Simulation summary

We ran r2SCAN on HfTi5Rh8In2 [P2/m, monoclinic] and found that its DOS within ~0.4 eV of E_F is 0.804 states/eV per atom.